Bi2YO4I (001) [P4/mmm], against: water / band alignment (HSE06, as a correction to r²SCAN+rVV10) / HER driving force of conduction-band electrons at pH 7 from HSE06 -0.73 eV / VBM offset below the O₂/H₂O redox level at pH 7 (HSE06) 1.86 eV / limiting margin by which the HSE06 band edges straddle the water redox potentials at pH 7 -0.73 eV
Hg2P2Se6 [C2/c], (001) surface / band alignment (HSE06, as a correction to r²SCAN+rVV10) / HER driving force of conduction-band electrons at pH 7 from HSE06 -0.22 eV / VBM offset below the O₂/H₂O redox level at pH 7 (HSE06) 0.90 eV / HSE06 limiting driving force for water splitting at pH 7 on the most stable surface -0.22 eV